Computed values

DFT-r2SCAN predicts that the 155Gd Mössbauer spectrum of Gd3CuGeS7 (space group P63) has a Gd isomer shift relative to the SmPd$_3$ source of 0.61 mm/s, an electric quadrupole interaction parameter eQV_zz for gadolinium of -4.66 mm/s, an electric field gradient V$_{zz}$ at Gd of -10.6 ×10²¹ V/m² and an EFG asymmetry parameter η at the Gd site of 0.86. DFT-r2SCAN predicts that gadolinium-155 Mössbauer spectra of hexagonal Hg$_3$Gd (space group No. 194) has a Gd isomer shift relative to the SmPd$_3$ source of 0.58 mm/s, an electric quadrupole interaction parameter eQV_zz for gadolinium of 1.49 mm/s, an electric field gradient V$_{zz}$ at Gd of 3.39 ×10²¹ V/m² and an EFG asymmetry parameter η at the Gd site of 0.00. DFT-r2SCAN gives gadolinium-155 Mössbauer spectra of cubic Ga$_6$RuGd$_2$ (space group No. 225) a Gd isomer shift relative to the SmPd$_3$ source of 0.64 mm/s, an electric quadrupole interaction parameter eQV_zz for gadolinium of -0.06 mm/s, an electric field gradient V$_{zz}$ at Gd of -0.134 ×10²¹ V/m² and an EFG asymmetry parameter η at the Gd site of 0.00. DFT-r2SCAN gives gadolinium-155 Mössbauer spectra of tetragonal IrGdSi$_3$ (space group No. 107) a Gd isomer shift relative to the SmPd$_3$ source of 0.65 mm/s, an electric quadrupole interaction parameter eQV_zz for gadolinium of 1.82 mm/s, an electric field gradient V$_{zz}$ at Gd of 4.14 ×10²¹ V/m² and an EFG asymmetry parameter η at the Gd site of 0.00. DFT-r2SCAN gives gadolinium-155 Mössbauer spectra of monoclinic BeGdRbF$_6$ (space group No. 11) a Gd isomer shift relative to the SmPd$_3$ source of 0.61 mm/s, an electric quadrupole interaction parameter eQV_zz for gadolinium of 3.47 mm/s, an electric field gradient V$_{zz}$ at Gd of 7.87 ×10²¹ V/m² and an EFG asymmetry parameter η at the Gd site of 0.63. DFT-r2SCAN gives gadolinium-155 Mössbauer spectra of rhombohedral Rh$_4$BiGd$_3$O$_{14}$ (space group No. 166) a Gd isomer shift relative to the SmPd$_3$ source of 0.51 mm/s, an electric quadrupole interaction parameter eQV_zz for gadolinium of -10.11 mm/s, an electric field gradient V$_{zz}$ at Gd of -23.0 ×10²¹ V/m² and an EFG asymmetry parameter η at the Gd site of 0.12. DFT-r2SCAN predicts that gadolinium-155 Mössbauer spectra of tetragonal W$_2$Gd$_2$O$_7$ (space group No. 88) has a Gd isomer shift relative to the SmPd$_3$ source of 0.60 mm/s, an electric quadrupole interaction parameter eQV_zz for gadolinium of -9.72 mm/s, an electric field gradient V$_{zz}$ at Gd of -22.1 ×10²¹ V/m² and an EFG asymmetry parameter η at the Gd site of 0.59. DFT-r2SCAN predicts that the 155Gd Mössbauer spectrum of GdCo2B2 (space group I4/mmm) has a Gd isomer shift relative to the SmPd$_3$ source of 0.40 mm/s, an electric quadrupole interaction parameter eQV_zz for gadolinium of -9.03 mm/s, an electric field gradient V$_{zz}$ at Gd of -20.5 ×10²¹ V/m² and an EFG asymmetry parameter η at the Gd site of 0.00.